Computed values

At the PBEsol level, intergranular diffusion of Cl along the Σ5 (210)[001] symmetrical tilt boundary in fcc Cu (remark: the same calculation in r2SCAN missed its lab check) shows a Cl_Cu–V_Cu pair migration barrier along [001] of 0.99 eV, a Cl_Cu–V_Cu pair migration barrier along [1-20] of 1.39 eV and a barrier to chlorine migration by an interstitial or interstitialcy mechanism along [001] of 0.61 eV.